First-principles data

the (110) tetragonal PtRhScY surface [#99] (11.7 Å slab) was studied in DFT-r2SCAN, where its mean distance to the nearest neighbour equals 2.758 Å, its distance between the film's outermost nuclei equals 9.791 Å and its shortest distance between two atoms equals 2.613 Å.
Within DFT-r2SCAN, the (101) tetragonal NiZr4P surface [#124] (8.1 Å slab) is found to have a mean distance to the nearest neighbour of 2.631 Å, a distance between the film's outermost nuclei of 6.653 Å and a shortest distance between two atoms of 2.535 Å.
the (110) tetragonal Co4VTi3 surface [#123] (10.4 Å slab) was studied in DFT-r2SCAN (remark: doubtful), where its mean distance to the nearest neighbour equals 2.480 Å, its distance between the film's outermost nuclei equals 8.619 Å and its shortest distance between two atoms equals 2.397 Å.
the (10-10) trigonal Ni3CoFe2 surface [#164] (6.4 Å slab) was studied in DFT-PBEsol, where its mean distance to the nearest neighbour equals 2.396 Å, its distance between the film's outermost nuclei equals 5.526 Å and its shortest distance between two atoms equals 2.374 Å.
the (110) orthorhombic AlCsSe2 surface [#40] (11.0 Å slab) was studied in DFT-HSE06, where its mean distance to the nearest neighbour equals 2.635 Å and its shortest distance between two atoms equals 2.206 Å.
Within DFT-r2SCAN, the (100) tetragonal PdIr2Si2 surface [#127] (10.5 Å slab) is found to have a mean distance to the nearest neighbour of 2.436 Å, a distance between the film's outermost nuclei of 8.980 Å and a shortest distance between two atoms of 2.389 Å.
The (001) surface of RbZnI3 [C2/m] (5.8 Å film) was studied in DFT-HSE06, where its mean distance to the nearest neighbour equals 2.821 Å, its distance between the film's outermost nuclei equals 3.184 Å and its shortest distance between two atoms equals 2.572 Å.
Within r²SCAN+rVV10, a 2D sheet of trigonal Pb2FeC6N6 [#147] (2 layers thick) is found to have a mean distance to the nearest neighbour of 1.373 Å, a height between the outermost atoms of 11.62 Å and a mean spacing of the layers of 5.512 Å.
Within DFT-r2SCAN, the (110) surface of TaPt [Cmcm] (10.8 Å film) is found to have a mean distance to the nearest neighbour of 2.653 Å, a distance between the film's outermost nuclei of 9.636 Å and a shortest distance between two atoms of 2.614 Å.
the (110) monoclinic V3S4 surface [#12] (6.1 Å slab) was studied in DFT-PBEsol (remark: not the ground state), where its mean distance to the nearest neighbour equals 2.238 Å, its distance between the film's outermost nuclei equals 5.539 Å and its shortest distance between two atoms equals 2.198 Å.
A sheet of Ge2SSe [P21/c] (1 layer) was studied in rev-vdW-DF2, where its mean distance to the nearest neighbour equals 2.463 Å, its height between the outermost atoms equals 2.574 Å, its lattice constant a equals 4.278 Å and its lattice constant b equals 7.643 Å.
Within DFT-r2SCAN, the (111) surface of Ni2Si [Fm-3m] (12.1 Å film) is found to have a mean distance to the nearest neighbour of 2.252 Å, a distance between the film's outermost nuclei of 10.17 Å and a shortest distance between two atoms of 2.211 Å.